Calculated properties

With DFT-HSE06, we obtain for Pd₇Ir (space group Fm3̄m, no. 225) an electronic DOS in a window of about ±0.2 eV centered on the Fermi energy of 1.183 states/eV per atom.
Calculations on BaSrO₄ (space group Cmmm, no. 65) (under biaxial strain of -0.5% in the (100) plane) with r2SCAN+D4 yield an atomic volume of 15.1 A^3/atom.
Calculations on Cu₂Co₂PtNi (space group P4/mmm, no. 123) (under biaxial strain of +1% in the (001) plane) with PBEsol+DMFT yield a maximum long-time d-shell magnetic moment in the paramagnetic phase of 1.523 μ_B, an instantaneous d-shell moment (maximum over sites) of 1.839 μ_B and a mass enhancement m*/m of 5.242.
With mBEEF, we obtain for Cd₃SnSe₄ (space group I4̄2m, no. 121) (-1% uniaxial deformation along [100]) an atomic volume of 31.4 A^3/atom.